Calculations on CuIn4SbS8 (R3m, No. 160) with r2SCAN yield a bulk over shear modulus of 2.86, a longitudinal sound speed of 4.71 km/s, a transverse sound speed of 2.30 km/s, a mean sound speed of 2.58 km/s, a Debye temperature of 272 K and a minimum lattice thermal conductivity of 0.65 W/(m K).
Calculations on CaCu3Fe2Sb2O12 (Pn-3, No. 201) with r2SCAN+U yield a sizes of spin moments (with spin-orbit coupling, Cu) of 0.68 μB, a sizes of spin moments (with spin-orbit coupling, Fe) of 4.02 μB and a net spin moment (with spin-orbit coupling) of 7.00 μB per formula unit.
With r2SCAN+U+rVV10, we obtain for CeFeI6 (P-31m, No. 162) a formation energy of -0.95 eV/atom.
With r2SCAN, we obtain for Cu15Ta3Nb2S20 (P-42m, No. 111) a gap slope with pressure of 0.7 meV/GPa, a calculated gap slope with log volume of -0.03 eV and a hydrostatic bulk modulus of 42.7 GPa.
Calculations on Cs2Zn3SnAs4 (C222, No. 21) with r2SCAN+rVV10 yield a field gradient Vzz (As) of 13.3 ×10²¹ V/m², a field gradient's asymmetry (As) of 0.21, a quadrupole coupling size (As) of 99.6 MHz and a highest NQR line (As) of 50.2 MHz.
Calculations on MgScNpO6 (P-31c, No. 163) with r2SCAN yield a nearest neighbours (Np–O) of 2.01 Å, a nearest neighbours (Mg–O) of 2.08 Å and a nearest neighbours (Sc–O) of 2.15 Å.
Calculations on MoP4O12 (P-1, No. 2) with r2SCAN+U yield an energy above hull of 17 meV/atom and a density of 3.10 g/cm³. When MoP4O12 (phase not stated) is measured, the density is 3.28 g/cm³ (powder, 273 K).
Calculations on Mg7Ag3 (C2/m, No. 12) with r2SCAN yield an interband ε2 (0.5 eV) of 86, an interband ε2 (0.75 eV) of 58, an interband ε2 (1 eV) of 55, an interband ε2 (1.25 eV) of 39, an interband ε2 (1.5 eV) of 35 and an interband ε2 (2 eV) of 16.
With r2SCAN shifted to the HSE06 gap, we obtain for Pr3WO6(BO3) (P63, No. 173) (remark: 4f levels left out) an onset of direct absorption at 1 per μm of 5.06 eV, a calculated onset above band gap of 0.17 eV, an onset of direct absorption at 10 per μm of 5.39 eV, a direct absorption at 589 nm of 0.00 per μm and an efficiency of an ideal solar cell 0.5 μm thick by direct absorption of 0.0 %.
With r2SCAN, we obtain for K2TiW3O12 (R-3m, No. 166) an electron mass (in the ab plane) of 0.97 m_e and an electron mass (along c) of 12 m_e.
With r2SCAN+rVV10, we obtain for Ba2InAlTe5 (Cmc21, No. 36) a volume of 35.2 Å³/atom.
Calculations on Sc2AsI2 (P-3m1, No. 164) with r2SCAN+rVV10 yield a formation energy of -1.53 eV/atom.
Calculations on CaCoC2 (Amm2, No. 38) with r2SCAN yield a nearest neighbours (C–C) of 1.35 Å, a nearest neighbours (Co–C) of 1.91 Å and a nearest neighbours (Ca–C) of 2.67 Å.
With r2SCAN+rVV10, we obtain for Ba11Sb10 (Immm) a resistivity times mean free path along worst axis of 954 ×10⁻¹⁶ Ω m².
Calculations on Hf5MoZn4 (P4/mmm, No. 123) with r2SCAN yield a states at the Fermi level of 0.43 per eV per atom.
Calculations on C15H11NO3 (P-1, No. 2) with r2SCAN+rVV10 yield a mean electron effective mass of 6.00 m_e.